Simulation summary

At the harmonic transition-state theory on optB88-vdW//rev-vdW-DF2 level, the splitting of surface-bound Mo(N(CH3)2)4 into the adsorbates Mo(CH3NCH2)(N(CH3)2)3 and H on the (110) face of molybdenum carrying 11.4 preadsorbed silicon atoms per nm² (1.75 nm² cell) (remark: the same calculation in rev-vdW-DF2 missed its lab check on clean surfaces' barriers; includes a transfer of charge that depends on the cell, and is probably overstated; may be too fast, as any rise to the separated fragments isn't counted) shows a base-10 logarithm of the forward reaction rate constant in s⁻¹ at 200 °C of 7.5, a base-10 logarithm of the forward reaction rate constant in s⁻¹ at 300 °C of 8.3 and a base-10 logarithm of the forward reaction rate constant in s⁻¹ at 400 °C of 8.9.

At the harmonic transition-state theory on RPBE//rev-vdW-DF2 level, the elementary step CH3C(C)CCCH3* → 2CH3CC* on the Ru(10-11) surface shows a base-10 logarithm of the forward reaction rate constant in s⁻¹ at 200 °C of 5.0, a base-10 logarithm of the forward reaction rate constant in s⁻¹ at 300 °C of 6.5, a base-10 logarithm of the forward reaction rate constant in s⁻¹ at 400 °C of 7.6 and a log10 of the site-normalized backward rate constant in s⁻¹ at unit coverages, 300 °C of 1.2.